cubic BN, vacancy–Si defect pair (V(N)–Si(B)), charge -2, atom: B with 3 N at 1.57 to 1.62 Å and 1 Si at 1.94 Å, 1.9 Å from the defect; DFT-r2SCAN; ground-state Bader charge of B 0.90 e; Bader charge difference Δq of B (defective minus pristine crystal) -1.29 e